[r²SCAN] UMn5P3 [#62]: elastic tensor component C44 = 89.6 GPa, elastic tensor component C55 = 82.9 GPa, elastic tensor component C66 = 103 GPa
[r²SCAN] NaO2 [Pbca]: elastic tensor component C11 = 61.3 GPa, elastic tensor component C12 = 14.8 GPa, elastic tensor component C13 = 17.4 GPa, elastic tensor component C22 = 79.4 GPa, elastic tensor component C23 = 31.2 GPa, elastic tensor component C33 = 69.6 GPa
[r²SCAN] Y4Ni10Ga21 [#12]: elastic tensor component C44 = 78.3 GPa, elastic tensor component C55 = 63.3 GPa, elastic tensor component C66 = 65.2 GPa, elastic tensor component C15 = 12.6 GPa, elastic tensor component C25 = -11.9 GPa, elastic tensor component C35 = -2.1 GPa
[r²SCAN] CsZnBP2O8 [P-1]: elastic tensor component C24 = 3.6 GPa, elastic tensor component C25 = -2.2 GPa, elastic tensor component C26 = 5.6 GPa, elastic tensor component C34 = -12.5 GPa, elastic tensor component C35 = 7.5 GPa, elastic tensor component C36 = -6.6 GPa
[r²SCAN] lanthanum niobate [#141]: elastic tensor component C11 = 199 GPa, elastic tensor component C12 = 48.9 GPa, elastic tensor component C13 = 76.2 GPa, elastic tensor component C33 = 253 GPa, elastic tensor component C44 = 31.7 GPa, elastic tensor component C66 = 9.8 GPa
[r²SCAN] LaPt2Au3 [#44]: elastic tensor component C44 = 63.4 GPa, elastic tensor component C55 = 60.8 GPa, elastic tensor component C66 = 35.5 GPa
[r²SCAN] Y4AgZnAl2 [#166]: elastic tensor component C11 = 130 GPa, elastic tensor component C12 = 40.3 GPa, elastic tensor component C13 = 31.4 GPa, elastic tensor component C33 = 141 GPa, elastic tensor component C44 = 34.8 GPa, elastic tensor component C14 = -13.5 GPa
[r²SCAN] HfZrSn [#189]: elastic tensor component C11 = 202 GPa, elastic tensor component C12 = 82.1 GPa, elastic tensor component C13 = 89.1 GPa, elastic tensor component C33 = 146 GPa, elastic tensor component C44 = 70.5 GPa